formula  symmetry  system  functional  surface energy [J m-2]
YHfNi2Al4  Amm2  (0 1 0) surface, film thickness 10.1 Å  r²SCAN  1.92
RbUAuTe3  Cmcm  (1 1 0) surface, film thickness 4.2 Å  PET-OMat-S (machine-learned potential)  0.39